Calculated properties

formula, symmetry, case, theory, remark, result
"bare Si(100), with buckled dimers (p(2×2))", -, "band of the antisymmetric C-H stretch of CH3 bonded to Si (6 modes per cell) at the reacting site after the step SiMe3(NMe2) → SiMe3* + NMe2*, 1.2 nm² cell", GGA-PBEsol, the product may have lower forms, intensity-weighted mean harmonic frequency 3025 cm⁻¹
Σ13 (52-70)[0001] symmetric tilt grain boundary in hcp Ru, -, -, r²SCAN, not checked against measurements, work of separation (W_sep) 5.01 J m⁻²
amorphous InGaZnO4, -, "O atom (bonded to 2 In and 1 Zn; 3.93 Å from the defect) at an O vacancy (charge +2; the missing O was bonded to 3 In; nearest metals In at 2.1 Å, In at 2.2 Å, In at 2.2 Å, Zn at 3.0 Å and In at 3.2 Å)", r²SCAN, such values missed their lab check; a learned potential made the glass, ¹⁷O quadrupolar coupling constant C_Q 2.76 MHz; EFG asymmetry parameter η 0.34
"bare Ge(111), with adatoms and rest atoms (2×2)", -, "recoil ejection of Ge from the surface, kick along the outward normal to the Ge atom, which has 3 Ge-Ge bonds to the surface and lies 0.73 Å below the highest atom, 1.66 nm² cell at 0 K", r²SCAN molecular dynamics, "this method missed its lab check on differences between elements' cohesive energies; from the kinematics of one elastic head-on hit from behind, so not a sputtering threshold", minimum incident He ion energy to reach the recoil threshold 29.9 eV; minimum incident Ne ion energy to reach the recoil threshold 8.70 eV; minimum incident Ar ion energy to reach the recoil threshold 6.47 eV; minimum incident Kr ion energy to reach the recoil threshold 5.95 eV; minimum incident Xe ion energy to reach the recoil threshold 6.46 eV; threshold incident electron energy Eth for knock-on ejection 168 keV
"surface reaction CH₂CHCH_ads → CHCHCH_ads + H_ads on IrAl(110), Al/Ir termination", -, -, harmonic transition-state theory on r²SCAN+rVV10//rev-vdW-DF2, the same calculation in rev-vdW-DF2 missed its lab check on barriers, log10 of the rate constant of the forward reaction in s⁻¹ at 200 °C 11.3; log10 of the rate constant of the forward reaction in s⁻¹ at 300 °C 11.7; log10 of the rate constant of the forward reaction in s⁻¹ at 400 °C 11.9; log10 of the backward rate constant in site⁻¹ s⁻¹ at 300 °C and unit coverages 5.8
"SiCl4 adsorbed on GaN(0001), with H on three in four of the top Ga atoms", -, molecularly adsorbed at 0.95 per nm², r²SCAN+rVV10, "the slab has an unscreened polarization field; at best metastable, as a reacted form is lower in r2SCAN+rVV10; a bond of the surface opens", shortest Cl(adsorbate)-Ga(surface) bond length 2.70 angstrom; largest Δd(Si-Cl) on adsorption 0.030 angstrom
CuAu-ordered GaAlAs₂, "P4̄m2, #115", "Au replacing Al, atomically ordered alloy", HSE, -, most positive stable charge 1 e; lowest thermodynamically stable charge state -2 e
bare m-HfO₂(1̄11) with adsorbed HF, -, "coverage 0.76 per nm², reacted: split into F (on Hf) and H (on O), 1 F-H bond opened", HSE06-D3//r²SCAN+rVV10, not checked against measurements, energy change on reactive adsorption of the gas-phase molecule (negative if exothermic) -2.11 eV
ruthenium adatom on silver (111), -, -, transition-state theory on r²SCAN+rVV10, "this method missed its lab check on barriers; only a scale, as the barrier is under 3 kT", adatom hop rate per path along the easy diffusion direction at 25 °C 3.2e+11 s⁻¹; adatom hop rate per path along the easy diffusion direction at 100 °C 4.5e+11 s⁻¹; adatom hop rate per path along the easy diffusion direction at 250 °C 6.5e+11 s⁻¹; adatom hop rate per path along the easy diffusion direction at 400 °C 8e+11 s⁻¹
solid Al(C9H22N3Si)(Me)2 (C9H22N3Si has SMILES [CH2-][Si](C)(C)C1N(C)CN(C)CN1C), -, "crystal of discrete molecules packed in P21/c, 4 f.u. in the primitive cell", PBE0-D4//rev-vdW-DF2, the same calculation in rev-vdW-DF2 missed its lab check on differences between like compounds, "ΔE_sub (static, no vibrations) 97.4 kJ/mol; ΔH_subl at 298 K (est., static energy less 2RT) 92.5 kJ/mol; dispersion component (D4) of the static energy of sublimation 99.9 kJ/mol"
Zn(C₂H₅)Cl/Ir(111), -, -, rev-vdW-DF2, "this method missed its lab check; a bond is so stretched that an adsorbate may be little more than its pieces; some starts fell apart, so it may be short-lived", "E_ads (negative if bound) -1.60 eV; formation energy taking Zn(s), CH₄(g), HCl(g) and H₂(g) as the reference states -0.35 eV"
Hf₂Si₂O₅N₂ glass, -, "reaction Si-N + NH3 → Si-NH2 + H-N of one molecule with one Si-N bond, at one 1.78 Å bond picked for a low transition state and for a low product, with the attacked Si bonded to 3 O and 1 N, and the leaving N to 3 Si at angles of 116° and 120° to the bond", r²SCAN+rVV10, a learned potential made the glass, ZPE correction to the energy of the reactant complex (relative to the isolated molecule and pristine glass) 0.18 eV